Sn<sub>5</sub>Se<sub>6</sub> (space group C2/m, monoclinic) | r²SCAN+rVV10 | rigidity modulus 21 GPa | elastic modulus 55 GPa
Li<sub>3</sub>Sc<sub>5</sub>Se<sub>8</sub> (space group R-3m, rhombohedral) | DFT (r2SCAN) | rigidity modulus 43 GPa | elastic modulus 105 GPa
InAsTe<sub>3</sub> (space group P2<sub>1</sub>/c, monoclinic) | hybrid DFT (HSE06) | calculated minimum vertical gap between the valence and conduction bands 1.61 eV | calculated E<sub>g</sub> (with SOC) 1.41 eV | mass density 4.93 g/cc | decomposition energy ΔE<sub>d</sub> (compound minus competing phases) 100 meV per atom
BaPd<sub>2</sub>Zn<sub>2</sub> (space group I4/mmm, tetragonal) | DFT (r2SCAN) | mean atomic volume 21.2 Å³ per atom
YPt<sub>5</sub>Al<sub>2</sub> (space group I4/mmm, tetragonal) | G₀W₀@r²SCAN | G0W0 electron lifetime at 2 eV 13.7 fs | inelastic mean free path of electrons at 2 eV from one-shot GW 7.0 nm | inelastic mean free path of electrons at 5 eV from one-shot GW 1.7 nm | G0W0 hole lifetime at 2 eV 13.5 fs | G0W0 hole inelastic mean free path at 2 eV 4.1 nm
TiIrSi (space group Pnma, orthorhombic), (210) surface | DFT (r2SCAN) | E<sub>vac</sub> − E<sub>F</sub> 4.65 eV
Ti<sub>4</sub>CO (space group I-4m2, tetragonal) | DFT (r2SCAN) | mass density 4.72 g/cc | decomposition energy ΔE<sub>d</sub> (compound minus competing phases) 37 meV per atom | crystal binding energy relative to isolated atoms 6.22 eV per atom | density of states at the Fermi energy 0.46 per eV per atom
Cu8As (space group I4/mmm) | DFT (r2SCAN) | rigidity modulus 45 GPa | elastic modulus 124 GPa
FeCr2O4 (space group I41/amd) | r²SCAN+U | MFP above which phonons contribute half of κ<sub>L</sub> at room temperature from the Boltzmann transport equation with r²SCAN+U 106.7 nm | Γ<sub>4ph</sub>/Γ<sub>total</sub> of heat-carrying phonons at room temperature (r2SCAN+U, BTE) 8.2 % | gain in phonon thermal conductivity at room temperature with a single isotope per element (r2SCAN with a Hubbard U) 0.67 %
Fe<sub>5</sub>B<sub>2</sub> (space group Cmmm, orthorhombic), (101) surface | r²SCAN+rVV10 | surface formation energy 2.89 J/m2
Ag<sub>2</sub>IrF<sub>6</sub> (space group C2/m, monoclinic) | DFT (r2SCAN) | mass density 6.53 g/cc | decomposition energy ΔE<sub>d</sub> (compound minus competing phases) -22 meV per atom | crystal binding energy relative to isolated atoms 3.51 eV per atom
Sr<sub>2</sub>BiVO<sub>6</sub> (space group Cmc2<sub>1</sub>, orthorhombic) | r²SCAN+U | high-frequency dielectric constant 3.64 | wavenumber of the softest optical phonon 66 cm^-1 | highest Γ-point phonon frequency including LO–TO splitting 874 cm^-1 | greatest of the three principal refractive indices 2.01 | largest principal component of the Born dynamical charge on vanadium 3.74 e
GeSe<sub>2</sub> (space group Fdd2, orthorhombic), gap: HSE06, wavelength: 589, thickness: 500 | r²SCAN with independent particles and HSE06's gap, where absorption reaches 1 per μm (remark: by direct transitions alone, 0.05 eV above the indirect gap) | threshold energy hν for an absorption coefficient of 1 per micron 2.55 eV
Ta<sub>2</sub>Re (space group P-3m1, trigonal) | the bands' velocities (r²SCAN, with PBEsol's spin-orbit correction) | r2SCAN plasma energy including any spin-orbit correction 6.27 eV
CuCrSbO<sub>6</sub> (space group P4<sub>2</sub>nm, tetragonal), temperature: 300 | Boltzmann equation in PET-OMat, on a structure that the potential relaxed and DFT didn't (remark: without scattering by spins) | orientationally averaged κ<sub>ph</sub> at room temperature from the BTE with MLIP force constants 11.61 W m-1 K-1 | lattice thermal conductivity (LTC) along the highest-LTC direction, MLFF-based BTE, 300 K 12.43 W m-1 K-1 | min. principal κ<sub>L</sub> (300 K, BTE, MLIP) 11.20 W m-1 K-1 | lattice thermal conductivity anisotropy ratio κ<sub>max</sub>/κ<sub>min</sub> at room temperature (BTE, machine-learned potential) 1.11 | average lattice thermal conductivity without isotope scattering at room temperature from the Boltzmann transport equation with a machine-learned interatomic potential 11.68 W m-1 K-1 | BTE-calculated a-axis lattice thermal conductivity κ<sub>L</sub> at room temperature using a machine learning potential (MLP) 11.20 W m-1 K-1
CdSnBiSb (space group R3m) | r²SCAN+rVV10 | bulk elastic modulus 40 GPa
ZnIn<sub>2</sub>SnP<sub>4</sub> (space group I-42m, tetragonal), temperature: 300 | hybrid DFT (HSE06) | c-axis lattice thermal conductivity at room temperature from the Boltzmann transport equation with HSE06 39.72 W m-1 K-1
wurtzite GaP (space group P63mc) | Boltzmann equation in r²SCAN | Wigner coherence term as a fraction of the total lattice thermal conductivity at room temperature (r2SCAN, Boltzmann transport) 0.04 % | lattice thermal conductivity anisotropy ratio κ<sub>max</sub>/κ<sub>min</sub> at room temperature (BTE, r2SCAN) 1.07 | worst-direction phonon thermal conductivity k<sub>ph</sub> at room temperature (Boltzmann transport, r2SCAN) 104.05 W m-1 K-1 | mean ratio of phonon line width to phonon frequency at room temperature (DFT-BTE, r2SCAN) 0.58 % | average κ<sub>L</sub> (r2SCAN, 300 K) 109.0 W m-1 K-1 [experiment: GaP (F-43m): thermal conductivity = 0.77 W/(cm K), or 77 W/(m K) (300 K, n-type)]
α-NaVO<sub>3</sub> | DFT (r2SCAN) | heat of formation -2.50 eV per atom [experiment: formation enthalpy = -1145 kJ/mol (monoclinic, 298 K)]
Y<sub>5</sub>CuTe<sub>4</sub> (space group I4/m, tetragonal) | Boltzmann equation in r²SCAN | Wigner coherence term as a fraction of the total lattice thermal conductivity at room temperature (r2SCAN, Boltzmann transport) 3.51 % | r2SCAN average phonon linewidth-to-frequency ratio at room temperature 1.4 %
Ho<sub>3</sub>N<sub>2</sub>Se (space group P6<sub>3</sub>/mmc, hexagonal) | DFT (r2SCAN) | rigidity modulus 97 GPa | elastic modulus 236 GPa
TlMn<sub>2</sub>Se<sub>4</sub> (space group P2/m, monoclinic) | DFT (r2SCAN) | rigidity modulus 16 GPa | elastic modulus 41 GPa
Ti<sub>6</sub>Si<sub>2</sub>B (space group P-62m, hexagonal) | DFT (r2SCAN) | electrical resistivity due to phonon scattering at room temperature in the direction of highest conductivity, calculated with r²SCAN 13.04 micro-ohm cm
NiIrSi (space group F-43m, cubic) | DFT (r2SCAN) | electrical resistivity due to phonon scattering at room temperature in the direction of highest conductivity, calculated with r²SCAN 4.31 micro-ohm cm